When an In-for-Al substitution in cubic Co3RhAl4 [Im-3m, No. 229] (1 out of 16) is calculated with DFT (PBE), the lattice parameter a is 5.831 Å, the average distance from the dopant site to its 8 nearest neighbors is 2.590 Å and the per-atom volume change ΔV/V0 is 2.020 %.